{"compound": "AlIr", "space_group": "Pm-3m", "system": "vacancy-assisted tantalum migration, substituting for Ir, as a complex with a vacant Ir site", "method": "DFT (r2SCAN)", "remark": "not checked against measurements; the ideal crystal is unstable in this method", "vacancy–solute binding energy, positive for attraction [eV]": 0.10}
{"compound": "zircon-type ZrSiO4", "system": "phosphorus–vacancy defect pair (P_Si–V_O), charge 0, spin 1/2, about Cs symmetry, nucleus: Zr with 7 O at 2.12 to 2.28 Å, 3.67 Å from the atom with the most spin", "method": "DD-PBE0 on HSE06 geometries", "local spin population from Voronoi analysis [electrons]": 0.149}
{"compound": "isolated system of one neutral phosphorus atom and one neutral manganese atom", "system": "lowest-lying state found, central collision (b = 0), energy in the centre-of-mass frame", "method": "scalar-relativistic CCSD(T)", "remark": "not checked against measurements", "turning-point distance for a collision energy of 3000 eV [angstrom]": 0.3015}
{"compound": "a-InZnO (In:Zn = 2:1)", "system": "In atom (bonded to 6 O; 3.31 Å from the defect) at interstitial H (charge -1; as a hydroxyl; nearest metals Zn at 2.2 Å, In at 2.3 Å, In at 2.4 Å, In at 2.6 Å and Zn at 2.7 Å)", "method": "LAK on r2SCAN geometries", "remark": "such values missed their lab check, which had only other elements; a learned potential made the glass; it may ionize in a larger cell; metals trap two of the electrons, and in HSE06 such forms are almost never as stable as charge +1; includes a lasting rearrangement of the glass", "C_Q(¹¹⁵In) [MHz]": -107}